Simulation summary

PBEsol predicts that a wurtzite Si0.5Ge0.5(10-10) slab (H-passivated thin film, t = 16.9 Å) has an electron affinity of 3.70 eV.
PBE+D3(BJ) gives a neutral Se vacancy in 2H-WSe2 (P63/mmc, #194) (24-atom simulation cell) a mean outward shift of the defect site's first shell of neighbours of -0.078 Å and a largest shift of a host atom of 0.096 Å.
LAK predicts that a cubic BAs(110) slab (F-43m, #216) (6.8 Å thick layer) has an electron affinity of 4.65 eV.
LDA gives a (110)-oriented film of AuCu (with a thickness of about 10 Å) a calculated band gap of 0.00 eV.
WC predicts that HfScN2 (P4/mmm, #123) (remark: doubtful: it includes the strain energy of another functional's geometry) has an energy of mixing from HfN and ScN in the Fm-3m structure of -86.86 meV/atom.
r2SCAN predicts that substitutional Cd on the Bi site in NaBiF4 (R-3m, #166) (1-in-4 replacement) (remark: doubtful) has a lattice constant c of 18.39 Å and a change in volume per atom of -3.833 %.
PBEsol predicts that a neutral Ti interstitial in TiSiC2 (P3m1, #156) (36-atom simulation cell) (remark: doubtful) has a net spin moment of the cell of 0.145 μB and a largest spin moment on one atom of 0.064 μB.
PBEsol predicts that C substituting for N (next to 1 Nb and 5 Ti) in Ti3NbN4 (Cmmm) (12.5% C) has a density of states within about 0.4 eV of the Fermi level of 0.390 states/eV per atom.
PBE predicts that a CoCu(11-20) slab (P-6m2, #187) (4.9 Å thick layer) has a density of states within about 0.2 eV of the Fermi level of 1.093 states/eV per atom, a spin polarisation near the Fermi level of -65.60 % and a largest spin moment on one atom of 1.836 μB.
PBE gives a neutral Mo vacancy (site 4 of 5) in ordered W0.125Mo0.875N (Cm, #8) (32 atoms per supercell, pure elements as reference) a defect formation energy of 0.80 eV.
LDA (VWN) predicts that a LaAu2(10-11) slab (P6/mmm, #191) (13.5 Å thick layer) has a density of states within about 0.2 eV of the Fermi level of 0.827 states/eV per atom.
PBE gives an ordered Hf0.5Ti0.5N(110) slab (P4/mmm, #123) (4.4 Å thick layer) a surface energy of 1.37 J/m².
PBEsol predicts that the (111) surface of K2MoCl6 (Fm-3m) (22.5 Å film) has a work function of 5.14 eV.
PBEsol gives the (110) surface of chalcopyrite ZnSnP2 (I-42d) (8.0 Å film) a mean distance to the nearest neighbour of 2.376 Å, a distance between the film's outermost nuclei of 6.455 Å and a shortest distance between two atoms of 2.310 Å.
LAK predicts that rock-salt RbCl (Fm-3m) (remark: doubtful: it includes the strain energy of another functional's geometry) has an energy of formation of -2.30 eV per atom. Measurements on RbCl (Fm-3m) find a formation enthalpy of -435.4 kJ/mol (298 K).
PBE gives substitutional Sr on the Y site in EuY2Se4 (I-42d, #122) (1-in-8 replacement) a net spin moment of the cell of 27 μB and a largest spin moment on one atom of 6.651 μB.
PBEsol predicts that a neutral Mg-on-V antisite in MgV2O6 (C2/m) (27-atom cell, from the pure elements) has a defect formation energy of 4.81 eV.
LDA gives Ga3PAs2 (Imm2, #44) a calculated widest gap near the Fermi level of 0.849 eV and a calculated gap between filled and empty levels of 0.849 eV.
HSE06@PBE gives a monoclinic InGaO3(001) slab (C2/m, #12) (11.8 Å thick layer) an electron affinity of 5.74 eV.
r²SCAN+rVV10 predicts that a nanosheet of Sb4SSe3Te2 (Cm, #8) (1 monolayer) (remark: doubtful) has an electron affinity of 4.83 eV.
LDA gives the (110) surface of KHg2 (Imma) (8.6 Å film) (remark: doubtful: it includes the strain energy of another functional's geometry) a surface energy of 0.41 J/m².
MACE-MPA-0+D3(BJ) (machine-learned potential) predicts that a sheet of Ge2CO2 (I-4m2) (2 layers) has a cleavage energy of 0.79 J/m².
LDA predicts that substitutional Bi on the Sn site in Sn2GeSiO8 (Cmmm, #65) (1-in-4 replacement) (remark: doubtful) has a net spin moment of the cell of 0.201 μB and a largest spin moment on one atom of 0.060 μB.
PBEsol gives CdHg5Te6 (P1, #1) a lattice constant a of 4.530 Å, a lattice constant b of 7.796 Å and a lattice constant c of 11.07 Å.